compound & symmetry & theory & high-frequency dielectric constant & minimum optical phonon frequency at q = 0 [cm^-1] & highest optical phonon frequency for q → 0 including the nonanalytic term [cm^-1] \\
\hline
Li$_5$NbO$_5$ & C2/m & r²SCANh & 3.46 & 36 & 837 \\